DFT results

[hybrid DFT (HSE06)] interstitial H near the interface of SiO2 on the polar faces of 4H-SiC, 3.1 Å into the amorphous SiO2 from interface 2, the C face, (000-1), of 4H-SiC against SiO2, bonded to 1 O at charge +1, bonded to 1 O at charge -1 (remark: one site in one model; its rebonding leaves an atom further out short of a bond; the H stays a proton, with its electrons on the stack's own atoms; this method missed its lab check): vertical level above valence band of 4H-SiC (charge +1 to 0) = 0.58 eV, relaxation energy after the vertical transition (charge +1 to 0) = 0.40 eV, mass-weighted displacement ΔQ between the charge states (+1/0) = 1.3 amu^½ Å